DFT results

- HfO2 (polar orthorhombic Pca2₁) doped with Sr on 6.25% of the cation sublattice and charge-balanced by vacancies on 3.12% of O sites, uniform cation-plane-crossing switching path through Pbcm (oxygen crosses), (111) film, ε_biax = 0%, one quasirandom Hf30Sr2O62 cell: DFT-PBEsol (remark: the same calculation in r2SCAN+rVV10 missed its lab check; real films switch at far lower fields) intrinsic E_c from the steepest slope of the path (forward) 19.4 MV/cm, intrinsic coercive field from max. dE/dP along the path, backward switching 18.4 MV/cm